Calculated properties

rVV10 gives a neutral W-on-Se antisite (W(Se)) (next to 3 Nb) in hexagonal NbWSe₄ (P6̄m2) (24-atom supercell) an average outward breathing displacement of the defect's nearest neighbours of -0.119 Å and a largest displacement of a host atom of 0.136 Å.
HSE06@PBE predicts that rhombohedral Ge₂STe(112̄0) (R3m) (6.0 Å thick) has a calculated minimum direct band gap of 1.094 eV.